Simulation summary

Within r2SCAN+rVV10, (Mg, Si) co-doped layered hexagonal AlN with 8.33% Mg and 8.33% Si on the cation sites, layers held flat (in-plane cell vectors of the wurtzite phase's (0001) plane scaled by -3% biaxial strain, one special quasi-random Al$_{40}$Mg$_4$Si$_4$N$_{48}$ cell) is found to have an average volume per cation of 18.48 Å^3, a lattice constant ratio (c/a) of 1.555 and a σ$_{in}$-plane, mean (+ tensile, − compressive) of -52.8 GPa.